First-principles data

When zinc-blende beryllium sulfide (space group No. 216) (at 3 gigapascals) is calculated with DFT-PBEsol, the static permittivity is 7.1.
We ran DFT-PBEsol on ordered Mg$_{0.5}$Zn$_{0.5}$S (space group No. 122) (at 4 gigapascals) and found that its static permittivity is 7.4.
Experimentally, BaNb2O6 (orthorhombic) has a static permittivity of 30 (ceramic, at microwave frequencies). We ran DFT-PBEsol on BaNb2O6 (space group C2/m) and found that its static permittivity is 17.0.
When AgCs$_2$GaF$_6$ (space group No. 164) is calculated with DFT-PBEsol, the static permittivity is 6.6.
We ran DFT-PBEsol on BeGeN$_2$ (space group No. 122) and found that its static permittivity is 9.5.
When AlGaS2Te (space group Cc) is calculated with r2SCAN+D4, the static permittivity is 8.0.
When ZnSiS$_3$ (space group No. 148) is calculated with DFT-r2SCAN, the static permittivity is 12.0.
When Ba2NCl (space group R-3m) is calculated with DFT-PBEsol (remark: doubtful), the static permittivity is 53.3.
When SrC$_2$N$_2$Se$_2$ (space group No. 15) (in the CaC$_2$N$_2$Se$_2$ lattice) is calculated with DFT-r2SCAN, the static permittivity is 6.9.
We ran DFT-r2SCAN on MgZn$_2$Se$_3$ (space group No. 36) (in the MgZn$_2$S$_3$ lattice) and found that its static permittivity is 7.3.
We ran DFT-r2SCAN on ordered CaS$_{0.75}$Se$_{0.25}$ (space group No. 123) and found that its static permittivity is 11.1.
When CsCdAs (space group No. 12) (in the CsZnAs lattice) is calculated with DFT-r2SCAN (remark: doubtful), the static permittivity is 11.2.
When B$_2$PAs (space group No. 115) (at 16 gigapascals) is calculated with r2SCAN+D3(BJ)-ATM, the static permittivity is 9.2.
We ran DFT-PBEsol on KLiMgSe2 (space group I-4m2) and found that its static permittivity is 11.1.
When Ag$_2$SeI$_4$ (space group No. 87) (in the Ag$_2$TeI$_4$ lattice) is calculated with r2SCAN+D3(BJ)-ATM, the static permittivity is 13.1.
We ran DFT-PBEsol on SrCaAl$_2$Si$_2$O$_8$F$_2$ (space group No. 5) ((010) biaxial strain, ε$_∥$ = -2.25%, ε$_⊥$ = 0) and found that its static permittivity is 9.5.